Computed values

monoclinic RuInGa<sub>2</sub> (No. 14), temperature: 300, bands: hse06, carriers: holes, doping: 19 / AMSET without the carriers' screening of phonons (r2SCAN's bands fitted to HSE06's, with spin-orbit coupling) / mobility of holes at 300 K by AMSET 242 cm²/(V s) / mobility of holes at 300 K by AMSET along the second-best axis 210 cm²/(V s) / share of polar phonons in the pure crystal's scattering of holes at 300 K 97 % / rate at which polar phonons scatter holes in the pure crystal at 300 K 18.1 per ps / mobility with 10¹⁹ holes per cm³ at 300 K by AMSET 173 cm²/(V s) / conductivity with 10¹⁹ holes per cm³ at 300 K by AMSET 278 S/cm
orthorhombic Ba<sub>3</sub>Bi<sub>4</sub> (No. 43), temperature: 300, bands: hse06, carriers: holes, doping: 19 / AMSET without the carriers' screening of phonons (r2SCAN's bands fitted to HSE06's, with spin-orbit coupling) / mobility of holes at 300 K by AMSET 32 cm²/(V s) / mobility of holes at 300 K by AMSET along the second-best axis 35 cm²/(V s) / share of polar phonons in the pure crystal's scattering of holes at 300 K 88 % / rate at which polar phonons scatter holes in the pure crystal at 300 K 58.1 per ps / mobility with 10¹⁹ holes per cm³ at 300 K by AMSET 27 cm²/(V s) / conductivity with 10¹⁹ holes per cm³ at 300 K by AMSET 45 S/cm
rhombohedral HgZnSeS (No. 160) / AMSET without the carriers' screening of phonons (r2SCAN's bands fitted to HSE06's, with spin-orbit coupling) / mobility of holes at 300 K by AMSET 25 cm²/(V s) / peak power factor with holes at 300 K by AMSET 6.5 μW/(cm K²) / Seebeck coefficient with 10¹⁹ holes per cm³ at 300 K by AMSET 309 μV/K / peak figure of merit with holes at 300 K for an assumed lattice 0.16 / mobility of holes at 300 K by AMSET along the second-best axis 31 cm²/(V s) / rate at which polar phonons scatter holes in the pure crystal at 300 K 97.2 per ps
cubic La<sub>3</sub>Au<sub>3</sub>Bi<sub>4</sub> (No. 220), temperature: 300, bands: hse06, carriers: holes, doping: 19 / AMSET without the carriers' screening of phonons (r2SCAN's bands fitted to HSE06's, with spin-orbit coupling) / mobility of holes at 300 K by AMSET 121 cm²/(V s) / mobility of holes at 300 K by AMSET along the second-best axis 121 cm²/(V s) / share of polar phonons in the pure crystal's scattering of holes at 300 K 94 % / rate at which polar phonons scatter holes in the pure crystal at 300 K 13.5 per ps / mobility with 10¹⁹ holes per cm³ at 300 K by AMSET 87 cm²/(V s) / conductivity with 10¹⁹ holes per cm³ at 300 K by AMSET 140 S/cm
tetragonal AgInTe<sub>2</sub> (silver indium telluride) (No. 122) / AMSET without the carriers' screening of phonons (r2SCAN's bands fitted to HSE06's, with spin-orbit coupling) / mobility of holes at 300 K by AMSET 115 cm²/(V s) / peak power factor with holes at 300 K by AMSET 10.1 μW/(cm K²) / Seebeck coefficient with 10¹⁹ holes per cm³ at 300 K by AMSET 253 μV/K / peak figure of merit with holes at 300 K for an assumed lattice 0.24 / mobility of holes at 300 K by AMSET along the second-best axis 103 cm²/(V s) / rate at which polar phonons scatter holes in the pure crystal at 300 K 31.7 per ps; vs experiment: hole mobility 100 cm²/(V s)
stannite Cu2CdSiTe4 (I-42m), temperature: 300, bands: hse06, carriers: holes, doping: 19 / AMSET without the carriers' screening of phonons (r2SCAN's bands fitted to HSE06's, with spin-orbit coupling) / mobility of holes at 300 K by AMSET 183 cm²/(V s) / mobility of holes at 300 K by AMSET along the second-best axis 168 cm²/(V s) / share of polar phonons in the pure crystal's scattering of holes at 300 K 92 % / rate at which polar phonons scatter holes in the pure crystal at 300 K 20.8 per ps / mobility with 10¹⁹ holes per cm³ at 300 K by AMSET 107 cm²/(V s) / conductivity with 10¹⁹ holes per cm³ at 300 K by AMSET 172 S/cm
B1 yttrium mononitride, temperature: 300, carriers: holes, doping: 19 / AMSET, without screening, in r2SCAN with spin-orbit coupling / mobility of holes at 300 K by AMSET 126 cm²/(V s) / Seebeck coefficient with 10¹⁹ holes per cm³ at 300 K by AMSET 246 μV/K / peak power factor with holes at 300 K by AMSET 10.5 μW/(cm K²)
monoclinic Li<sub>3</sub>Zr<sub>3</sub>TiNi<sub>4</sub>In<sub>3</sub>Pb (No. 8), temperature: 300, bands: hse06, carriers: holes, doping: 19 / AMSET without the carriers' screening of phonons (r2SCAN's bands fitted to HSE06's, with spin-orbit coupling) / mobility of holes at 300 K by AMSET 104 cm²/(V s) / mobility of holes at 300 K by AMSET along the second-best axis 86 cm²/(V s) / share of polar phonons in the pure crystal's scattering of holes at 300 K 89 % / rate at which polar phonons scatter holes in the pure crystal at 300 K 18.6 per ps / mobility with 10¹⁹ holes per cm³ at 300 K by AMSET 73 cm²/(V s) / conductivity with 10¹⁹ holes per cm³ at 300 K by AMSET 117 S/cm
AgScSe2 (R3m), temperature: 300, bands: hse06, carriers: holes, doping: 19 / AMSET without the carriers' screening of phonons (r2SCAN's bands fitted to HSE06's, with spin-orbit coupling) / mobility of holes at 300 K by AMSET 81 cm²/(V s) / mobility of holes at 300 K by AMSET along the second-best axis 103 cm²/(V s) / share of polar phonons in the pure crystal's scattering of holes at 300 K 94 % / rate at which polar phonons scatter holes in the pure crystal at 300 K 53.2 per ps / mobility with 10¹⁹ holes per cm³ at 300 K by AMSET 53 cm²/(V s) / conductivity with 10¹⁹ holes per cm³ at 300 K by AMSET 85 S/cm
Ge3Ir2Te3 (R-3), temperature: 300, bands: hse06, carriers: holes, doping: 19 / AMSET without the carriers' screening of phonons (r2SCAN's bands fitted to HSE06's, with spin-orbit coupling) / mobility of holes at 300 K by AMSET 1069 cm²/(V s) / mobility of holes at 300 K by AMSET along the second-best axis 1027 cm²/(V s) / share of polar phonons in the pure crystal's scattering of holes at 300 K 99 % / rate at which polar phonons scatter holes in the pure crystal at 300 K 11.4 per ps / mobility with 10¹⁹ holes per cm³ at 300 K by AMSET 519 cm²/(V s) / conductivity with 10¹⁹ holes per cm³ at 300 K by AMSET 831 S/cm
sulvanite-type copper tantalum telluride, temperature: 300, bands: hse06, carriers: holes, doping: 19 / AMSET without the carriers' screening of phonons (r2SCAN's bands fitted to HSE06's, with spin-orbit coupling) / mobility of holes at 300 K by AMSET 643 cm²/(V s) / mobility of holes at 300 K by AMSET along the second-best axis 643 cm²/(V s) / share of polar phonons in the pure crystal's scattering of holes at 300 K 89 % / rate at which polar phonons scatter holes in the pure crystal at 300 K 5.5 per ps / mobility with 10¹⁹ holes per cm³ at 300 K by AMSET 212 cm²/(V s) / conductivity with 10¹⁹ holes per cm³ at 300 K by AMSET 340 S/cm
orthorhombic MgBe<sub>3</sub>Te<sub>4</sub> (No. 31), temperature: 300, carriers: holes, doping: 19 / AMSET in r2SCAN with spin-orbit coupling / mobility of holes at 300 K by AMSET 148 cm²/(V s) / Seebeck coefficient with 10¹⁹ holes per cm³ at 300 K by AMSET 222 μV/K / peak power factor with holes at 300 K by AMSET 11.8 μW/(cm K²)
SnS (P213), temperature: 300, carriers: holes, doping: 19 / AMSET, without screening, in r2SCAN with spin-orbit coupling / mobility of holes at 300 K by AMSET 16 cm²/(V s) / Seebeck coefficient with 10¹⁹ holes per cm³ at 300 K by AMSET 453 μV/K / peak power factor with holes at 300 K by AMSET 17.1 μW/(cm K²); vs experiment: SnS (orthorhombic, distorted NaCl, Pnma): hole mobility 90 cm²/(V s) (300 K)
BaCu2SnSe4 (Ama2) / AMSET without the carriers' screening of phonons (r2SCAN's bands fitted to HSE06's, with spin-orbit coupling) / mobility of holes at 300 K by AMSET 30 cm²/(V s) / peak power factor with holes at 300 K by AMSET 7.3 μW/(cm K²) / Seebeck coefficient with 10¹⁹ holes per cm³ at 300 K by AMSET 332 μV/K / peak figure of merit with holes at 300 K for an assumed lattice 0.20 / mobility of holes at 300 K by AMSET along the second-best axis 25 cm²/(V s) / rate at which polar phonons scatter holes in the pure crystal at 300 K 65.2 per ps
rhombohedral Pt<sub>4</sub>Ge<sub>3</sub>Sb<sub>2</sub>Te<sub>3</sub> (No. 146), temperature: 300, bands: hse06, carriers: holes, doping: 19 / AMSET without the carriers' screening of phonons (r2SCAN's bands fitted to HSE06's, with spin-orbit coupling) / mobility of holes at 300 K by AMSET 1416 cm²/(V s) / mobility of holes at 300 K by AMSET along the second-best axis 1576 cm²/(V s) / share of polar phonons in the pure crystal's scattering of holes at 300 K 88 % / rate at which polar phonons scatter holes in the pure crystal at 300 K 5.2 per ps / mobility with 10¹⁹ holes per cm³ at 300 K by AMSET 876 cm²/(V s) / conductivity with 10¹⁹ holes per cm³ at 300 K by AMSET 1404 S/cm
orthorhombic NaGe<sub>3</sub>P<sub>3</sub> (No. 26), temperature: 300, bands: hse06, carriers: holes, doping: 19 / AMSET without the carriers' screening of phonons (r2SCAN's bands fitted to HSE06's, with spin-orbit coupling) / mobility of holes at 300 K by AMSET 106 cm²/(V s) / mobility of holes at 300 K by AMSET along the second-best axis 50 cm²/(V s) / share of polar phonons in the pure crystal's scattering of holes at 300 K 90 % / rate at which polar phonons scatter holes in the pure crystal at 300 K 27.3 per ps / mobility with 10¹⁹ holes per cm³ at 300 K by AMSET 60 cm²/(V s) / conductivity with 10¹⁹ holes per cm³ at 300 K by AMSET 96 S/cm
half-Heusler ScNiBi (No. 216), temperature: 300, bands: hse06, carriers: holes, doping: 19 / AMSET without the carriers' screening of phonons (r2SCAN's bands fitted to HSE06's, with spin-orbit coupling) / mobility of holes at 300 K by AMSET 429 cm²/(V s) / mobility of holes at 300 K by AMSET along the second-best axis 429 cm²/(V s) / share of polar phonons in the pure crystal's scattering of holes at 300 K 93 % / rate at which polar phonons scatter holes in the pure crystal at 300 K 9.0 per ps / mobility with 10¹⁹ holes per cm³ at 300 K by AMSET 243 cm²/(V s) / conductivity with 10¹⁹ holes per cm³ at 300 K by AMSET 395 S/cm
rhombohedral SnGeO<sub>3</sub> (No. 148), temperature: 300, carriers: holes, doping: 19 / AMSET in r2SCAN with spin-orbit coupling / mobility of holes at 300 K by AMSET 86 cm²/(V s) / Seebeck coefficient with 10¹⁹ holes per cm³ at 300 K by AMSET 189 μV/K
orthorhombic Ba<sub>2</sub>ZnSe<sub>3</sub> (No. 62), temperature: 300, bands: hse06, carriers: holes, doping: 19 / AMSET (r2SCAN's bands fitted to HSE06's, with spin-orbit coupling) / mobility of holes at 300 K by AMSET 10 cm²/(V s) / mobility of holes at 300 K by AMSET along the second-best axis 11 cm²/(V s) / share of polar phonons in the pure crystal's scattering of holes at 300 K 99 % / rate at which polar phonons scatter holes in the pure crystal at 300 K 198.7 per ps / mobility with 10¹⁹ holes per cm³ at 300 K by AMSET 18 cm²/(V s) / conductivity with 10¹⁹ holes per cm³ at 300 K by AMSET 29 S/cm
half-Heusler NbCoGe, temperature: 300, bands: hse06, carriers: holes, doping: 19 / AMSET without the carriers' screening of phonons (r2SCAN's bands fitted to HSE06's, with spin-orbit coupling) / mobility of holes at 300 K by AMSET 166 cm²/(V s) / mobility of holes at 300 K by AMSET along the second-best axis 166 cm²/(V s) / share of polar phonons in the pure crystal's scattering of holes at 300 K 93 % / rate at which polar phonons scatter holes in the pure crystal at 300 K 13.2 per ps / mobility with 10¹⁹ holes per cm³ at 300 K by AMSET 102 cm²/(V s) / conductivity with 10¹⁹ holes per cm³ at 300 K by AMSET 163 S/cm
triclinic Ag<sub>3</sub>CuSi<sub>2</sub>Te<sub>6</sub> (No. 1) / AMSET without the carriers' screening of phonons (r2SCAN's bands fitted to HSE06's, with spin-orbit coupling) / mobility of holes at 300 K by AMSET 285 cm²/(V s) / peak power factor with holes at 300 K by AMSET 10.9 μW/(cm K²) / Seebeck coefficient with 10¹⁹ holes per cm³ at 300 K by AMSET 223 μV/K / peak figure of merit with holes at 300 K for an assumed lattice 0.27 / mobility of holes at 300 K by AMSET along the second-best axis 106 cm²/(V s) / rate at which polar phonons scatter holes in the pure crystal at 300 K 15.4 per ps
orthorhombic RbSnGe<sub>2</sub>As<sub>3</sub> (No. 62), temperature: 300, bands: hse06, carriers: holes, doping: 19 / AMSET without the carriers' screening of phonons (r2SCAN's bands fitted to HSE06's, with spin-orbit coupling) / mobility of holes at 300 K by AMSET 15 cm²/(V s) / mobility of holes at 300 K by AMSET along the second-best axis 14 cm²/(V s) / share of polar phonons in the pure crystal's scattering of holes at 300 K 83 % / rate at which polar phonons scatter holes in the pure crystal at 300 K 77.6 per ps / mobility with 10¹⁹ holes per cm³ at 300 K by AMSET 10 cm²/(V s) / conductivity with 10¹⁹ holes per cm³ at 300 K by AMSET 16 S/cm
Ag3TaTe4 (P-43m), temperature: 300, bands: hse06, carriers: holes, doping: 19 / AMSET without the carriers' screening of phonons (r2SCAN's bands fitted to HSE06's, with spin-orbit coupling) / mobility of holes at 300 K by AMSET 170 cm²/(V s) / mobility of holes at 300 K by AMSET along the second-best axis 170 cm²/(V s) / share of polar phonons in the pure crystal's scattering of holes at 300 K 90 % / rate at which polar phonons scatter holes in the pure crystal at 300 K 17.8 per ps / mobility with 10¹⁹ holes per cm³ at 300 K by AMSET 92 cm²/(V s) / conductivity with 10¹⁹ holes per cm³ at 300 K by AMSET 147 S/cm
rocksalt lead(II) sulfide, temperature: 300, bands: hse06, carriers: holes, doping: 19 / AMSET (r2SCAN's bands fitted to HSE06's, with spin-orbit coupling) / mobility of holes at 300 K by AMSET 436 cm²/(V s) / mobility of holes at 300 K by AMSET along the second-best axis 436 cm²/(V s) / share of polar phonons in the pure crystal's scattering of holes at 300 K 99 % / rate at which polar phonons scatter holes in the pure crystal at 300 K 36.1 per ps / mobility with 10¹⁹ holes per cm³ at 300 K by AMSET 927 cm²/(V s) / conductivity with 10¹⁹ holes per cm³ at 300 K by AMSET 1484 S/cm; vs experiment: hole mobility 1000 cm²/(V s) (298 K, intrinsic)
orthorhombic CuSbTe<sub>2</sub> (copper antimony ditelluride) (No. 62), temperature: 300, bands: hse06, carriers: holes, doping: 19 / AMSET without the carriers' screening of phonons (r2SCAN's bands fitted to HSE06's, with spin-orbit coupling) / mobility of holes at 300 K by AMSET 25 cm²/(V s) / mobility of holes at 300 K by AMSET along the second-best axis 21 cm²/(V s) / share of polar phonons in the pure crystal's scattering of holes at 300 K 93 % / rate at which polar phonons scatter holes in the pure crystal at 300 K 57.3 per ps / mobility with 10¹⁹ holes per cm³ at 300 K by AMSET 23 cm²/(V s) / conductivity with 10¹⁹ holes per cm³ at 300 K by AMSET 36 S/cm
orthorhombic Si<sub>3</sub>As<sub>2</sub>S<sub>3</sub> (No. 44), temperature: 300, carriers: holes, doping: 19 / AMSET in r2SCAN with spin-orbit coupling / mobility of holes at 300 K by AMSET 157 cm²/(V s) / Seebeck coefficient with 10¹⁹ holes per cm³ at 300 K by AMSET 239 μV/K / peak power factor with holes at 300 K by AMSET 12.0 μW/(cm K²)
wurtzite gallium(III) nitride / AMSET (r2SCAN's bands fitted to HSE06's, with spin-orbit coupling) / mobility of holes at 300 K by AMSET 88 cm²/(V s) / peak power factor with holes at 300 K by AMSET 29.2 μW/(cm K²) / Seebeck coefficient with 10¹⁹ holes per cm³ at 300 K by AMSET 395 μV/K / peak figure of merit with holes at 300 K for an assumed lattice 0.57 / mobility of holes at 300 K by AMSET along the second-best axis 95 cm²/(V s) / rate at which polar phonons scatter holes in the pure crystal at 300 K 10.0 per ps; vs experiment: hole mobility 30 cm²/(V s) (wurtzite)
half-Heusler LuPdSb, temperature: 300, bands: hse06, carriers: holes, doping: 19 / AMSET without the carriers' screening of phonons (r2SCAN's bands fitted to HSE06's, with spin-orbit coupling) / mobility of holes at 300 K by AMSET 984 cm²/(V s) / mobility of holes at 300 K by AMSET along the second-best axis 984 cm²/(V s) / share of polar phonons in the pure crystal's scattering of holes at 300 K 89 % / rate at which polar phonons scatter holes in the pure crystal at 300 K 8.3 per ps / mobility with 10¹⁹ holes per cm³ at 300 K by AMSET 466 cm²/(V s) / conductivity with 10¹⁹ holes per cm³ at 300 K by AMSET 746 S/cm
orthorhombic CdAsP (No. 33), temperature: 300, bands: hse06, carriers: holes, doping: 19 / AMSET without the carriers' screening of phonons (r2SCAN's bands fitted to HSE06's, with spin-orbit coupling) / mobility of holes at 300 K by AMSET 133 cm²/(V s) / mobility of holes at 300 K by AMSET along the second-best axis 140 cm²/(V s) / share of polar phonons in the pure crystal's scattering of holes at 300 K 93 % / rate at which polar phonons scatter holes in the pure crystal at 300 K 26.1 per ps / mobility with 10¹⁹ holes per cm³ at 300 K by AMSET 87 cm²/(V s) / conductivity with 10¹⁹ holes per cm³ at 300 K by AMSET 139 S/cm
rhombohedral Ba<sub>3</sub>Th<sub>3</sub>Au<sub>6</sub>Sb<sub>8</sub> (No. 146), temperature: 300, bands: hse06, carriers: holes, doping: 19 / AMSET without the carriers' screening of phonons (r2SCAN's bands fitted to HSE06's, with spin-orbit coupling) / mobility of holes at 300 K by AMSET 61 cm²/(V s) / mobility of holes at 300 K by AMSET along the second-best axis 61 cm²/(V s) / share of polar phonons in the pure crystal's scattering of holes at 300 K 97 % / rate at which polar phonons scatter holes in the pure crystal at 300 K 30.1 per ps / mobility with 10¹⁹ holes per cm³ at 300 K by AMSET 48 cm²/(V s) / conductivity with 10¹⁹ holes per cm³ at 300 K by AMSET 77 S/cm